First-principles data

| Compound | Space group | Method | Calculated widest gap near the Fermi level [eV] | Calculated gap between filled and empty levels [eV] |
|---|---|---|---|---|
| Al2As4BGa | Pm | DFT-r2SCAN | 0.761 | 0.761 |